[MACE-MPA-0 (machine-learned potential)] cubic ClF₃Sn₂ in P2₁3, neutral Cl vacancy, 24-atom cell, chemical potentials of the pure elements: defect formation energy = 2.13 eV
[DFT-r2SCAN] tetragonal AuIn₂Ti in P4/mmm, neutral Au vacancy, 32-atom cell, chemical potentials of the pure elements: defect formation energy = 1.30 eV
[PET-OMAD-S (machine-learned potential)] monoclinic Rb₂Te₅ in C2/m, neutral Te vacancy (3-fold site), Rb-rich limit, 28-atom supercell: defect formation energy = 0.02 eV
[DFT (LDA)] tetragonal Au₂SbY₅ in I4/mcm, neutral Sb vacancy, 32-atom cell, chemical potentials of the pure elements (remark: doubtful: it includes the strain energy of another functional's geometry): defect formation energy = 3.97 eV
[DFT-HSE06] rhombohedral CoNi₂Si₁₀Ti₂ in R3̄m, neutral Ni vacancy, 45-atom cell, chemical potentials of the pure elements (remark: doubtful: it includes the strain energy of another functional's geometry): defect formation energy = 2.69 eV
[DFT-HSE06] Ba5RhAu2 in Pbam, neutral Au vacancy, 32-atom cell, from the pure elements (remark: doubtful: it includes the strain energy of another functional's geometry): defect formation energy = 1.48 eV
[PET-MAD-S 1.6 (machine-learned potential)] hexagonal Be₂Hf in P6/mmm, neutral Be vacancy, Hf-rich limit, 36-atom supercell: defect formation energy = 1.34 eV
[vdW-DF3-opt1] monoclinic Al₆As₅Ga₂Sb₃ in Cm, neutral interstitial As, 48-atom cell, chemical potentials of the pure elements (remark: doubtful: it includes the strain energy of another functional's geometry): defect formation energy = 2.52 eV
[DFT-r2SCAN] trigonal OZr₂ in P3̄1m, neutral O vacancy (site 1 of 2), Zr-rich limit, 27-atom supercell: defect formation energy = 0.07 eV
[PET-MAD-S 1.6 (machine-learned potential)] TiPt9Pd2 in P4/mmm, neutral Pt vacancy (site 1 of 4), 24-atom cell, from the pure elements: defect formation energy = 1.77 eV
[MACE-MPA-0 (machine-learned potential)] rhombohedral barium hydride nitride (Ba₂NH) in R3m, neutral H vacancy, 28-atom cell, chemical potentials of the pure elements: defect formation energy = 0.80 eV
[optB86b-vdW] monoclinic Al₄As₃N in C2, neutral As vacancy (site 2 of 2), 48-atom cell, chemical potentials of the pure elements (remark: doubtful: it includes the strain energy of another functional's geometry): defect formation energy = 0.97 eV
[DFT-HSE06] ZrSiC2 in P3m1, neutral Li interstitial, 36-atom cell, from the pure elements (remark: doubtful: it includes the strain energy of another functional's geometry): defect formation energy = 0.76 eV
[DFT-r2SCAN] hexagonal NiY₈ in P6̄2m, neutral interstitial Ni, Ni-rich limit, 27-atom supercell: defect formation energy = -0.56 eV
[rVV10] tetragonal C₄Ta₃Zr in I4/mmm, neutral Zr antisite on the Ta site (site 2 of 2), 40-atom cell, chemical potentials of the pure elements (remark: doubtful: it includes the strain energy of another functional's geometry): defect formation energy = -0.69 eV
[MS-PBEl] rhombohedral AuInPtSr in R3m, neutral Pt vacancy, 32-atom cell, chemical potentials of the pure elements (remark: doubtful: it includes the strain energy of another functional's geometry): defect formation energy = 0.78 eV
[DFT-HSE06] rhombohedral AlCr₃Se₈Zn₂ in R3̄m, neutral Zn vacancy, 28-atom cell, chemical potentials of the pure elements (remark: doubtful: it includes the strain energy of another functional's geometry): defect formation energy = 3.17 eV
[r2SCAN+D3(BJ)] Mo2S3Te in P-3m1, neutral Te vacancy, 36-atom cell, from the pure elements: defect formation energy = 1.54 eV
[DFT-HSE06] hexagonal Au₂Ga₂Sb in P6₃/mmc, neutral Sb vacancy, 30-atom cell, chemical potentials of the pure elements (remark: doubtful: it includes the strain energy of another functional's geometry): defect formation energy = 0.60 eV
[r2SCAN+rVV10] triclinic Al₃As₃InSb in P1, neutral Al vacancy (next to 3 As and 1 Sb), 32-atom cell, chemical potentials of the pure elements: defect formation energy = 3.99 eV
[DFT-HSE06] trigonal LaMgSn in P31m, neutral Sn vacancy (next to 3 La and 6 Mg), 27-atom cell, chemical potentials of the pure elements (remark: doubtful: it includes the strain energy of another functional's geometry): defect formation energy = 1.96 eV
[PET-MAD-S 1.6 (machine-learned potential)] Pd6Sb2P in P31m, neutral Pd vacancy (12-fold site), 27-atom cell, from the pure elements: defect formation energy = 0.84 eV
[BEEF-vdW] A-site-ordered perovskite Cu₃Fe₄O₁₂Sr, neutral Fe antisite on the Cu site, 40-atom cell, chemical potentials of the pure elements (remark: doubtful: it includes the strain energy of another functional's geometry): defect formation energy = -1.04 eV
[vdW-DF-cx] orthorhombic SSe₆Zn₇ in Imm2, neutral Zn vacancy (site 2 of 4), 28-atom cell, chemical potentials of the pure elements (remark: doubtful: it includes the strain energy of another functional's geometry): defect formation energy = 3.28 eV
[DFT-r2SCAN] trigonal CoSi₂Zr₆ in P31m, neutral O interstitial, 27-atom cell, chemical potentials of the pure elements: defect formation energy = -4.15 eV
[PET-OMat-S (machine-learned potential)] triclinic Hg₂S₃Se₃Zn₄ in P1, neutral Hg vacancy (next to 4 S), 24-atom cell, chemical potentials of the pure elements: defect formation energy = 2.37 eV
[optB88-vdW] rhombohedral Rh₃Ti₄ in R3̄, neutral Rh vacancy, Rh-rich limit, 28-atom supercell (remark: doubtful: it includes the strain energy of another functional's geometry): defect formation energy = 2.16 eV
[r2SCAN+SOC] Mg2Hf2Ti in I4/mmm, neutral Hf vacancy, 25-atom cell, from the pure elements (remark: doubtful: it includes the strain energy of another functional's geometry): defect formation energy = 2.19 eV
[DFT-r2SCAN] tetragonal Pd₉Ta₂V in P4/mmm, neutral Ta vacancy, 24-atom cell, chemical potentials of the pure elements (remark: not the ground state): defect formation energy = 1.39 eV
[DFT-HSE06] rhombohedral GeP₃Te₄Y₈ in R3̄m, neutral interstitial Y, 32-atom cell, chemical potentials of the pure elements (remark: doubtful: it includes the strain energy of another functional's geometry): defect formation energy = 4.42 eV
[rSCAN] tetragonal Br₄PdTl₂ in P4/mmm, neutral Tl vacancy, 28-atom cell, chemical potentials of the pure elements (remark: doubtful: it includes the strain energy of another functional's geometry): defect formation energy = 2.43 eV
[rVV10] monoclinic B₃C₄Lu₄ in P2/m, neutral Lu vacancy (5-fold site), 44-atom cell, chemical potentials of the pure elements (remark: doubtful: it includes the strain energy of another functional's geometry): defect formation energy = 4.93 eV